Simulation summary

anatase TiO$_{2}$ (I4$_{1}$/amd, no. 141), Y–Y defect pair (Y$_{\mathrm{Ti}}$–Y$_{\mathrm{Ti}}$), charge -1, spin 1/2, about C1 symmetry, nucleus: Ti with 6 O at 1.84 to 2.05 Å, 2.05 Å from the atom with the most spin by DFT-HSE06 => isotropic ⁴⁷Ti hyperfine coupling a 3.53 MHz, axial ⁴⁷Ti hyperfine coupling b (A∥ = a + 2b) -0.20 MHz, quadrupole coupling eQVzz/h of ⁴⁷Ti 26.1 MHz, field-gradient asymmetry η 0.74, net spin on the atom (in its Voronoi cell) -0.026 electrons, net s spin on the atom (in its PAW sphere) -0.001 electrons
β-Ga$_{2}$O$_{3}$, Si–Ti defect pair (Si$_{\mathrm{Ga}}$–Ti$_{\mathrm{Ga}}$), charge +1, spin 1/2, on the Ga site with 4 O at a mean 1.84 Å and the Ga site with 6 O at a mean 2.00 Å, about Cs symmetry, nucleus: Ti with 6 O at 1.96 to 2.14 Å, part of the defect and with the most spin by PBEsol on HSE06 geometries (remark: transition-metal guests' couplings missed their lab check; much of the isotropic part may be the PAW potential's error; the orbital term is left out, and may be large) => isotropic ⁴⁷Ti hyperfine coupling a 17.8 MHz
HfSiO4 (I41/amd), Ti on Hf's site next to a vacancy of Si, charge -3, spin 1/2, about Cs symmetry, nucleus: Ti with 6 O at 1.75 to 2.39 Å, part of the defect, 3.73 Å from the atom with the most spin by DFT-HSE06 (remark: transition-metal guests' couplings missed their lab check) => isotropic ⁴⁷Ti hyperfine coupling a 0.15 MHz, axial ⁴⁷Ti hyperfine coupling b (A∥ = a + 2b) -0.12 MHz
4H-SiC (P6$_{3}$mc, no. 186), Ti–O defect pair (Ti$_{\mathrm{Si}}$–O$_{\mathrm{i}}$), 4H polytype, charge -1, spin 1/2, on the quasi-cubic site of Si, about Cs symmetry, nucleus: Ti with 1 O at 1.95 Å and 4 C at 2.03 to 2.08 Å, part of the defect and with the most spin by DFT-HSE06 (remark: transition-metal guests' couplings missed their lab check; this charge is never the stable one; sensitive to the k-mesh; much of the isotropic part may be the PAW potential's error; rough, as it's sensitive to the k-mesh; the orbital term is left out, and may be large) => isotropic ⁴⁷Ti hyperfine coupling a 6.12 MHz
MgO (Fm-3m), Li on Mg's site next to Ti on Mg's site, charge 0, spin 1/2, about Cs symmetry, nucleus: Ti with 6 O at 1.97 to 2.13 Å, part of the defect and with the most spin by DFT-HSE06 (remark: transition-metal guests' couplings missed their lab check; much of the isotropic part may be the PAW potential's error; the orbital term is left out, and may be large) => isotropic ⁴⁷Ti hyperfine coupling a 44.0 MHz
HfO2 (Pca21), Si on Hf's site next to Ti on Hf's site, charge +1, spin 1/2, about C1 symmetry, nucleus: Ti with 6 O at 1.84 to 2.24 Å, part of the defect, 5.13 Å from the atom with the most spin by PBEsol on HSE06 geometries (remark: transition-metal guests' couplings missed their lab check; a lower, rearranged state exists; the electron may be partly the host's own) => isotropic ⁴⁷Ti hyperfine coupling a 0.04 MHz, axial ⁴⁷Ti hyperfine coupling b (A∥ = a + 2b) -0.04 MHz
hafnium zirconium oxide (HfZrO$_{4}$) (Pc, no. 7), La–Ti defect pair (La$_{\mathrm{Zr}}$–Ti$_{\mathrm{Hf}}$), polar orthorhombic phase, Hf and Zr in alternate (001) planes, charge -2, spin 1/2, about C1 symmetry, nucleus: Ti with 7 O at 1.92 to 2.48 Å, part of the defect and with the most spin by DD-PBE0 on HSE06 geometries (remark: transition-metal guests' couplings missed their lab check; much of the isotropic part may be the PAW potential's error; the orbital term is left out, and may be large) => isotropic ⁴⁷Ti hyperfine coupling a 45.3 MHz